We ran DFT-PBEsol on Ru replacing Al at the coincidence interface of NiAl(110) with O-terminated α-quartz SiO2(0001) (area per solute 1.74 nm², supercell with 15:8 surface cells, rotation angle 30°, in-plane strains in SiO2 of 2.9% and 0.8%) (remark: not checked against measurements; an idealized interface, with no sites tried inside the SiO2; the partner has distorted) and found that its segregation energy from a substitutional site in bulk NiAl (negative if bound) (most stable site) is -0.17 eV.